Computed values

gas-phase ion-pair formation e⁻ + BH3(PMe3) → BH2(PMe3)⁺ + H⁻ + e⁻ by r2SCAN-D4//ωB97X-D3(BJ) (remark: not checked against measurements) => thermochemical onset at 0 K 9.09 eV
dissociative attachment process e + FeCl(CO) → Cl + Fe(CO)⁻ in the gas phase by B2GP-PLYP-D3(BJ)//ωB97X-D3(BJ) (remark: not checked against measurements; spin-contaminated) => thermochemical onset at 0 K 3.68 eV
gas-phase dissociative electron attachment e⁻ + TeCl(SMe) → TeCl⁻ + SMe by CCSD(T)//ωB97X-D3(BJ) (remark: not checked against measurements) => thermochemical onset at 0 K -0.14 eV
ionizing electron–Ge(OH)₃ collision in the gas phase that yields the Ge(OH)₂ cation, a neutral OH fragment and 2 free electrons by PBE0-D3(BJ)//ωB97X-D3(BJ) (remark: not checked against measurements) => thermochemical onset at 0 K 11.66 eV